[PBEsol on HSE06 geometries] 4H-SiC, oxygen interstitial defect next to a sulfur-for-carbon substitution (O_i–S_C), 4H polytype, charge +1, spin 1/2, on the quasi-cubic site of C, about C1 symmetry (remark: this charge is never the stable one): total spin population on the C atoms = 0.75 electrons, total spin population on the O atoms = 0.12 electrons, total spin population on the S atoms = 0.00 electrons, total spin population on the Si atoms = 0.13 electrons
[DFT-HSE06] cubic diamond (C), substitutional hafnium impurity (Hf_C), charge -1, spin 1/2, about D2d symmetry: total spin population on the C atoms = 0.59 electrons, total spin population on the Hf atoms = 0.41 electrons
[DD-PBE0 on HSE06 geometries] α-quartz SiO2 (P3_221, #154), potassium interstitial defect next to a carbon-for-oxygen substitution (K_i–C_O), charge 0, spin 1/2, about C1 symmetry: total spin population on the C atoms = 0.84 electrons, total spin population on the K atoms = 0.00 electrons, total spin population on the O atoms = 0.12 electrons, total spin population on the Si atoms = 0.05 electrons
[r2SCAN on HSE06 geometries] HfO2 (Pca2_1, #29), titanium-for-hafnium substitution next to a carbon-for-oxygen substitution (Ti_Hf–C_O), charge -1, spin 1/2, on the O site with 3 Hf at a mean 2.10 Å, about C1 symmetry (remark: this charge is never the stable one; the electron may be partly the host's own): total spin population on the C atoms = 0.67 electrons, total spin population on the Hf atoms = 0.02 electrons, total spin population on the O atoms = 0.21 electrons, total spin population on the Ti atoms = 0.10 electrons